First-principles data

According to SevenNet-0 (machine-learned potential), Cu4GeO8Si (I-4, no. 82) (remark: doubtful: it relaxed to a cell whose proportions differ from the given one's by over 8%; without LO-TO splitting) has a maximum zone-center phonon frequency (no LO-TO splitting) of 776 1/cm. At the PBE0 level, BN (P63/mmc) shows a calculated energy gap of 5.65 eV. Experiment gives BN (P63/mmc) a band gap of 5.9 eV (hexagonal, direct). According to PBEsol, In (R-3m, no. 166) has a frequency of the lowest Γ-point optical mode (negative values denote imaginary frequencies) of 18.51 1/cm. At the PBE level, Co3PtGeSi3 (Pm) (remark: doubtful) shows a density of states within about 0.2 eV of the Fermi energy of 0.329 states/eV per atom.